DFT results

When the substitutional-interstitial Cu-C pair (Cu on the Ru site) in ruthenium (Ru) in No. 194 (96-site supercell, pair separation 3.31 Å, 3 common host neighbors, C coordinated by 6 Ru) is calculated with r2SCAN (remark: not checked against measurements), the binding energy Eb (positive values indicate an attractive interaction) is 0.164 eV.